{"formula": "Al1 Ge1 Si6", "sg": "No. 146", "xc": "DFT-HSE06", "remark": "doubtful: it includes the strain energy of another functional's geometry", "formation energy [eV/atom]": 0.2}
{"formula": "Ir1 Ni1 Pt2", "sg": "No. 47", "xc": "RPA@r²SCAN", "remark": "doubtful: it includes the strain energy of another functional's geometry", "formation energy [eV/atom]": 0.0}
{"formula": "Ba3 S1 Se2", "sg": "No. 15", "xc": "DFT-r2SCAN", "formation energy [eV/atom]": -2.4}
{"formula": "LaAg4Zn", "sg": "Cmmm", "xc": "DFT-HSE06", "formation energy [eV/atom]": -0.2}